{"compound": "m-hafnium oxide", "system": "F_O–La_Hf pair, charge +1, spin 1/2, on the O site with 3 Hf at a mean 2.08 Å, about C1 symmetry, nucleus: Hf with 7 O at 2.02 to 2.28 Å, 3.92 Å from the atom with the most spin", "method": "DD-PBE0 on HSE06 geometries", "Voronoi spin population of the atom [electrons]": 0.005}